Calculated properties

With LAK on r²SCAN geometries, we obtain for an O atom (neighbours Ga at 1.78 Å (which has 4 O), Ga at 1.80 Å (4 O); 3.77 Å from the defect) at an O vacancy (charge 0; the missing O was bonded to 1 In and 2 Ga; nearest metals Ga at 1.4 Å, Ga at 1.5 Å, In at 3.3 Å, In at 3.4 Å and Ga at 3.5 Å) in amorphous multicomponent oxide with In, Ga and Zn cations in a mole ratio of 1:2:1 (remark: such values missed their lab check; a learned potential made the glass; includes a lasting rearrangement of the glass) a C_Q (e²qQ/h) of ¹⁷O of -6.97 MHz and an EFG asymmetry parameter η of 0.26.
Calculations on the aqueous-phase reaction of HF2⁻ and NH4⁺ with the silicon cluster model Si(SiH3)3-SiH3 that breaks the Si–Si bond (3 further explicit waters, etchant at 1 mol/L, its parts already together, direct path with no adduct) with ωB97M-V/C-PCM//B3LYP-D4 (remark: this method missed its lab check; the change with temperature is unreliable) yield a per-bond log10 TST rate (rate in s⁻¹) for 1 M preassociated etchant at T = 80 °C of -9.8.
With rev-vdW-DF2, we obtain for the reaction Sc(Me-amd)Cp2* → Sc(cyclo[CCHCHCHCH])(Me-amd)(Cp)* + H* on Al/Sc-terminated Al3Sc(111) precovered with 3.4 C2H5 per nm² (2.03 nm² cell, Me-amd: N,N'-dimethylacetamidinate) (remark: this method missed its lab check on clean surfaces' barriers) an activation energy from the adsorbed reactant of 1.39 eV and a saddle-point energy with respect to the gaseous reactant of 0.57 eV.
Calculations on the reaction Zr(CH3COO)2* + F* + CH3COOH(g) → Zr(CH3COO)3* + HF(g) at a top Zr atom (originally bonded to 6 F; already out on the surface, 6.4 Å from its lattice site) on fluorinated monoclinic ZrO2(-111), with 18.0 F per nm² (in a rebuilt form of the surface, 1.33 nm² cell) with rev-vdW-DF2//r²SCAN+rVV10 (remark: not checked against measurements; includes a rearrangement of the surface; the surface has many rebuilt forms, and lower ones may exist; the surface is metastable, as it has a lower form) yield a ΔE_uptake of the ligand of -0.50 eV.
With PBE0-D3(BJ)/SMD//B3LYP-D4, we obtain for the cleavage of the Si–Ge bond by HF in water for the SiH2(GeH3)-GeH3 cluster model of SiGe (2 further explicit waters, etchant at 1 mol/L, associative path) (remark: this method missed its lab check) a ΔG of the reactant complex vs. separated reactants (25 °C) of 27.1 kJ/mol, a free energy of TS1 with respect to the isolated reactants at 25 °C (Si–F formation with 2 H transfers) of 107.5 kJ/mol, a relative Gibbs energy of the intermediate adduct (25 °C, separated reactants taken as zero) of 97.9 kJ/mol, a free-energy change from the separated reactants to the second transition state (Si–Ge bond scission accompanied by hydrogen transfer) at 25 °C of 107.2 kJ/mol and a free energy of the product complex with respect to the isolated reactants at 25 °C of -14.3 kJ/mol.
Calculations on the reaction Al(N(CH3)2)2(hfac)* → Al(N(CH3)2)2* + hfac* on Al/Cu-terminated η2-CuAl(001) (axes b < c < a) (hfac: hexafluoroacetylacetonate) with r²SCAN+rVV10//rev-vdW-DF2 (remark: the same calculation in rev-vdW-DF2 missed its lab check; the barrier may be too low, as DFT didn't follow the whole path) yield an activation energy from the adsorbed reactant of 0.99 eV and a saddle-point energy with respect to the gaseous reactant of -3.15 eV.
With r²SCAN+rVV10, we obtain for an isolated slab with 6 metal-atom layers built from bulk P21/c HfO2 in the (-111) orientation (bare, doped with 1 Al for Hf and 1 F for O per 44 Å² cell, dopants in the middle layers) (remark: not checked against measurements) a mean change on doping in the bond vectors of cation layer 1, counted from the surface, mean of both faces of 0.02 Å, a mean change on doping in the bond vectors of cation layer 2, counted from the surface, mean of both faces of 0.04 Å and a mean change on doping in the bond vectors of cation layer 3, counted from the surface, mean of both faces of 0.15 Å.
Calculations on an isolated Os⁰–Tl⁰ atom pair (lowest electronic state found) with scalar-relativistic r²SCAN yield an E(next) − E(lowest) for the electron configurations found at R = 1.5 Å of 0.21 eV, an E(next) − E(lowest) for the electron configurations found at R = 1.6 Å of 0.37 eV, an E(next) − E(lowest) for the electron configurations found at R = 1.8 Å of 0.01 eV, an E(next) − E(lowest) for the electron configurations found at R = 2.2 Å of 0.39 eV and an E(next) − E(lowest) for the electron configurations found at R = 2.4 Å of 0.39 eV.
Calculations on InN (P63mc) with C on 6.25% of the In sites (2.0×10²¹ cm⁻³) (periodic array of neutral dopants, at the undoped r2SCAN lattice, a competing form, site symmetry 3m) with r²SCAN (remark: not checked against measurements) yield an energy relative to the preferred form with site symmetry m of 1.43 eV, an average C nearest-neighbor distance of 1.866 Å, a min. NN distance of C of 1.415 Å, a longest first-neighbour distance around the carbon atom of 3.220 Å and an off-centre displacement of carbon of 0.62 Å.
With HSE06 on r²SCAN+rVV10 geometries, we obtain for polar Pca2₁ Hf0.5Zr0.5O2 with cation-site fractions of 6.25% Sr and 6.25% W (stress-free, one quasi-random Hf14Zr14Sr2W2O64 cell, uniform polarization reversal with oxygen crossing the cation planes, through Pbcm) (remark: not checked against measurements) a switching barrier E_b of 156.3 meV per formula unit.
With HSE06 ΔSCF, we obtain for an O atom (bonded to 1 Si at 1.60 Å and 1 Al at 1.68 Å with an angle of 121°; bonded to the added Al; 4.3 Å into the amorphous SiO2 from the interface) at a Si dangling bond (backed by three O) with Al in place of the Si (charge 0; 3.2 Å into the amorphous SiO2 from the interface) in a stack of SiO2 on Si(001) (remark: atoms' shifts narrowly missed their lab check; one small model of the interface) an O 1s chemical shift relative to the same atom in the absence of the defect of -0.43 eV.
Calculations on one impact of a neutral 25 eV Ar atom on β-phase Si3N4(0001) functionalized with 6.0 NH2 nm⁻² and 6.0 NH nm⁻² (incident along the normal, aimed at a point 0.1 Å from the highest Si atom, on a line that passes 0.52 Å from H 0.9 Å above the top and 0.98 Å from N at the top, slab at 0 K, depths below the host's highest atom, negative above it) with r²SCAN molecular dynamics (remark: one trajectory, not a mean) yield a kinetic energy of the impinging particle at a simulation time of 44.5 fs of 4.21 eV, a kinetic energy of the impinging particle at a simulation time of 46.9 fs of 2.87 eV, a kinetic energy of the impinging particle at a simulation time of 87.7 fs of 2.90 eV, a kinetic energy of the impinging particle at a simulation time of 118.4 fs of 3.46 eV, a kinetic energy of the impinging particle at a simulation time of 133.1 fs of 3.50 eV and a kinetic energy of the impinging particle at a simulation time of 163.2 fs of 3.52 eV.
With RPBE on r²SCAN geometries, we obtain for Nb diffusing by the vacancy mechanism in titanium silicide (Ti5Si3) (P63/mcm, hexagonal) (on Ti's site, paired with a vacancy of Ti) (remark: not checked against measurements) an E_b(solute–vacancy), with E_b > 0 for attraction of 0.06 eV.
With GGA-PBEsol, we obtain for random substitution of cobalt by aluminum in intermetallic CoAl (Pm-3m, cubic) (11.8 per 100 lattice sites, or 24% of the Co sites, begun with parallel moments) an RMS atomic displacement from lattice sites of 0.14 Å and a maximum principal strain relative to the perfect crystal at equal volume, in any cell, ±2 percentage points of 1.1 %.
Calculations on an O atom (bonded to 2 In and 2 Zn at 1.90 to 2.23 Å) in amorphous In-Ga-Zn oxide (In:Ga:Zn = 2:3:1) (defect-free, quenched sample 6) with r²SCAN (remark: such values missed their lab check; a learned potential made the glass) yield a C_Q (e²qQ/h) of ¹⁷O of -1.75 MHz and an EFG asymmetry parameter η of 0.50.
With rev-vdW-DF2, we obtain for atomic F on the Ni-terminated δ-Ni2Si(100) surface (axes b < a < c, the most weakly bound atom of an adsorbed layer of 5.7 F atoms/nm² (3 per cell), with the others left on the surface, most stable site) a max. host atom displacement (combined effect of all F in the cell) of 0.82 Å and a lattice distortion energy of the host per cell, induced by all F atoms together of 0.72 eV.
Calculations on atomic oxygen bound to Mo(321) in the presence of 2.4 preadsorbed Cp ligands per nm² (1.67 nm² cell) with r²SCAN+rVV10//rev-vdW-DF2 (remark: the same calculation in rev-vdW-DF2 missed its lab check on clean surfaces; the layer has a lower arrangement that the search missed; the clean surface's cell may differ in width) yield a ΔΔE_ads vs. clean surface (positive = weaker binding) of 0.11 eV.
Calculations on Mg_i migration in niobium carbide (NbC) (Fm-3m, cubic) with r²SCAN yield a Q_Bader(Mg), lowest-energy state of 1.56 e, a local magnetic moment on Mg in the most stable configuration of 0 μB, a defect relaxation volume in the ground state of 18.3 Å³, a shortest Mg–C interatomic distance in the most stable configuration of 2.01 Å and a shortest Mg–Nb interatomic distance in the most stable configuration of 2.34 Å.
With ωB97M-V//ωB97X-D3(BJ), we obtain for the gas-phase dissociation CoFCl(tmeda)⁻ (in loosely held pieces) → CoFCl⁻ + tmeda (tmeda: tetramethylethylenediamine) (remark: not checked against measurements) a 0 K dissociation energy of 0.32 eV.
Calculations on zirconium carbide (ZrC) (Fm-3m, cubic) (in tension along [100], other stresses relaxed) with r²SCAN (remark: past the first instability in r2SCAN) yield a Zr-C bond length (most elongated bond of this type) under a tensile strain of 10% of 2.592 Å, a Zr-C bond length (most elongated bond of this type) under a tensile strain of 12.5% of 2.651 Å, a Zr-C bond length (most elongated bond of this type) under a tensile strain of 15% of 2.709 Å, a Zr-C bond length (most elongated bond of this type) under a tensile strain of 17.5% of 2.768 Å, a Zr-C bond length (most elongated bond of this type) under a tensile strain of 20% of 2.827 Å and a Zr-C bond length (most elongated bond of this type) under a tensile strain of 22.5% of 2.886 Å.
With PBEsol ΔSCF on r²SCAN geometries, we obtain for the point defect Ti_i in 4H-SiC (4H polytype, charge +4, atom: C with 4 Si at 1.94 to 2.11 Å and 1 Ti at 1.97 Å, 2.0 Å from the defect) (remark: such values missed their lab check) a ΔE_B(C 1s) relative to the same site in the perfect lattice of 2.63 eV and a C 1s core-level shift with respect to the site-averaged pristine bulk value of 2.61 eV.
With HSE06 on r²SCAN+rVV10 geometries, we obtain for wurtzite-structure AlN containing 8.33 at.% gallium and 8.33 at.% gadolinium relative to total cations (stress-free, one quasi-random Al40Ga4Gd4N48 cell) (remark: this method missed its lab check; 4f levels left out) a theoretical band gap (counting any defect levels) of 4.53 eV.
With LC-ωPBE-D3(BJ)/SMD//B3LYP-D4, we obtain for the oxidative attack of aqueous H2O2, accompanied by the H3O⁺ ion, on the In–As bond of the In(OH)2(H2O)-AsH2 cluster representing InAs (3 further explicit waters, etchant at 1 mol/L, its parts already together, a second alternative to the lowest path found, multistep oxidation) (remark: this method missed its lab check; the metal has fewer neighbors than in many solids, so may react far more easily than its film; the metal may hold too few waters; ωB97M-V's barriers on metals are below measured ones) an activation free energy at 25 °C (largest rise from the reactants or any earlier minimum) of 137.2 kJ/mol.
With HSE06 on r²SCAN geometries, we obtain for an In atom (bonded to 6 O at 2.11 to 2.41 Å) in amorphous multicomponent oxide with In, Ga and Zn cations in a mole ratio of 10:1:1 (defect-free, quenched sample 6) (remark: such values missed their lab check, which had only other elements; a learned potential made the glass) a ¹¹⁵In NMR quadrupolar coupling parameter C_Q of 354 MHz.
With HSE, we obtain for the point defect Sc_Zr in monoclinic ZrO2 (P21/c, monoclinic) (net spin 1 μB at charge 0 and 0 μB at charge -1) (remark: the same atoms are lower as another defect; from an extrapolated curve; such values missed their lab check) a Franck–Condon shift d_FC in charge state 0, from the geometry of charge state -1 of 1.09 eV and a Huang-Rhys parameter for charge state 0, from the relaxed geometry of charge state -1 of 27.
With HSE, we obtain for a F_O-Li_Ga pair in monoclinic Ga2O3 (charge +2, spin 3/2, on the Ga site with 4 O at a mean 1.84 Å and the O site with 4 Ga at a mean 2.01 Å, about Cs symmetry, nucleus: O with 1 Li at 1.88 Å and 2 Ga at 2.02 Å, with the most spin) (remark: the ground state is unsure) an atomic p spin population ρ_p (PAW sphere) of 0.727 electrons.
Calculations on cadmium-doped γ-InSe, R3m, with Cd substituting for 6.25% of the In atoms (1.1×10²¹ /cm³) (bulk layered crystal, periodic array of neutral dopants, site beside 3 Se and 1 In (in its layer's lower half, along z), at the undoped r2SCAN+rVV10 lattice, site symmetry 3m, no spin-orbit coupling) with HSE06 on r²SCAN+rVV10 geometries (remark: this method missed its lab check; another form is close in energy, and other methods may prefer it) yield a theoretical hole-induced band gap change in the pristine host (jellium model, equal carrier density) of -0.054 eV, a blue shift of the absorption edge of the undoped host at the same hole concentration in jellium of 0.900 eV, a Drude effective mass of the pure host with as many valence-band holes on a homogeneous negative background of 0.616 m_0 and an unscreened plasmon energy of the undoped host at matched hole density in a homogeneous neutralizing background of 1.54 eV.
With HISS, we obtain for the point defect Pb_Al in corundum (Al2O3) (net spin 0 μB at charge +1 and 1 μB at charge 0) (remark: such values missed their lab check) a vertical emission energy for radiative electron capture at charge state +1 of 2.82 eV, a vertical absorption energy for exciting an electron from the defect at charge 0 to the conduction band of 6.17 eV, a vertical luminescence energy for valence-band hole capture, initial defect charge 0 of 3.28 eV and a vertical photoionization energy for hole emission from charge state +1 of 6.62 eV.
Calculations on B on Ga's site next to Cd on Ga's site in wurtzite GaN (P63mc) (charge 0, spin 1/2, about C1 symmetry, nucleus: N with 1 B at 1.65 Å and 3 Ga at 2.00 to 2.01 Å, 2.51 Å from the atom with the most spin) with r²SCAN on HSE06 geometries (remark: in a test radical the isotropic part was over 25% off the all-electron value) yield an isotropic hyperfine parameter A_iso of ¹⁴N of 13.6 MHz and a nitrogen-14 anisotropic hyperfine parameter (A∥ − a)/2 of 4.49 MHz.
With r²SCAN with HSE06 band edges, we obtain for Bi on Al's site in GaAl7N8 (Cm) (an ordered alloy, on the 4b site with 4 N neighbours at a mean 1.89 Å) (remark: a charge may not be stable) a lower limit of the stable charge states of -2 e.
With HSE06-D3(BJ)//r²SCAN+rVV10, we obtain for the reaction Pd* + DME(g) → Pd(DME)* (DME = 1,2-dimethoxyethane) at a top Pd atom (originally bonded to 4 Cl) on (110) facet of α-PdCl2 (1.55 nm² cell) (remark: not checked against measurements; a state may be metastable) a ΔE_uptake of the ligand of 0.40 eV.
Calculations on the aqueous cleavage of the Ge-Si bond of Ge(SiH3)(OH)2-SiH3 (a cluster model of SiGe) by OH⁻ (1 further explicit water, etchant at 1 mol/L, associative path) with LC-ωPBE-D3(BJ)/SMD//B3LYP-D4 (remark: this method missed its lab check; with so few waters the separated reactants lie too high, so the etchant seems too reactive) yield a free energy of the product complex with respect to the isolated reactants at 25 °C of -26.6 kJ/mol.